crystal, symmetry, case, functional, remark, electron affinity χ [eV]
MgCd2O3, "Cc, monoclinic", "(0 1 0) face, 10.4-Å-thick slab", HISS, -, 3.83
IrPTe, "Pca2_1, orthorhombic", "(0 1 0) face, 6.1-Å-thick slab", HSE06, -, 4.03
VGeSb, "P4/nmm, tetragonal", "(1 0 0) face, 3.6-Å-thick slab", HSE06, doubtful, 4.03
W3Mo2S10, "Cm, monoclinic", "sheet, 2-layer stack", rVV10, doubtful, 4.29
CaBi2O4, "Fdd2, orthorhombic", "(0 1 0) face, 11.9-Å-thick slab", SOGGA, -, 1.92
SnGeSeTe, "R3m, rhombohedral", "(11-20) face, 10.5-Å-thick slab", r²SCAN, -, 4.10
HfTe, -, "(11-20) film, about 7 Å thick", rMS-RPBEl, -, 3.43
AgSbS, "Pnma, orthorhombic", "(1 0 0) face, 18.5-Å-thick slab", HSE12s+SOC, -, 4.23
ScSe2, -, sheet, r²SCAN, -, 4.42
SrTcO3, -, "(110) film, thickness t ≈ 10 Å (ordered-cell indices), S substitution at the outermost O sites", r²SCAN, -, 4.02
Ga2SiS, I-42d, "(110) surface, 11.7 Å film", r2SCAN+D3(BJ)-ATM, -, 4.11
Rb2KRhCl6, "P-3m1, trigonal", "(11-20) face, 10.5-Å-thick slab", HSE06, -, 3.56
CaPS3, "C2/m, monoclinic", "sheet, 2-layer stack", LDA, -, 4.63
Sn2ZrF8, C2/m, "sheet, 1 layer", LDA, -, 2.45
SrRuPF, "P4/nmm, tetragonal", "(1 0 0) face, 4.0-Å-thick slab", r²SCAN, -, 3.85
Al2AsSb, "P3m1, trigonal", "(11-20) face, 6.3-Å-thick slab", HSE12, -, 4.23
calcium nitride, "C2/m, monoclinic", "(1 0 0) face, 12.1-Å-thick slab", HSE06, -, 1.75
AlBN2, "Pc, monoclinic", "(0 1 0) face, 11.3-Å-thick slab", TM, -, 2.09
Tl4InBr5, "I4/m, tetragonal", "(1 0 0) face, 5.2-Å-thick slab", HSE12s+SOC, -, 2.78
NiAs-type magnesium telluride, -, "(11-20) face, 6.3-Å-thick slab", revTPSS, -, 4.33
Pb2SnSSe2, "P-3m1, trigonal", "(11-20) face, 8.5-Å-thick slab", HSE06, -, 3.26
Rb2Na3Br5, C2/m, "(010) surface, 6.7 Å film", LDA, -, 1.95
KCrS2, P-3m1, "(10-10) surface, 12.4 Å film", SCAN, -, 2.94
Ge2SnF8, -, "neutral Sn-on-Ge antisite in a sheet, 33-atom cell", PBEsol, doubtful, 3.55
MgCd4O5, "I4/m, tetragonal", "(0 0 1) face, 4.6-Å-thick slab", HSE12, -, 3.64
InZnVF6, "P312, trigonal", "(11-20) face, 10.7-Å-thick slab", HISS, -, 3.40
ScTaS4, "P2/m, monoclinic", "sheet, 1-layer slab", sX-LDA, doubtful: this k-mesh is coarse for a metal, 6.25
ZrTeHI, R3m, "sheet, 2 layers", HSE06+D3(BJ), doubtful, 2.49
Mo2S3Se, "Pmc2_1, orthorhombic", "sheet, 4-layer stack", r2SCAN+D3(BJ), doubtful, 5.60
Zn2TaN3, Cmc21, "(100) surface, 14.6 Å film", SCAN, -, 3.14
NaAgC2, "P4/mmm, tetragonal", "(1 1 0) face, 10.5-Å-thick slab", PBEsol+D3(BJ), -, 3.72
Ba2CoB2O6, "C2/m, monoclinic", "(0 1 0) face, 7.9-Å-thick slab", r2SCAN+rVV10, not the ground state, 2.77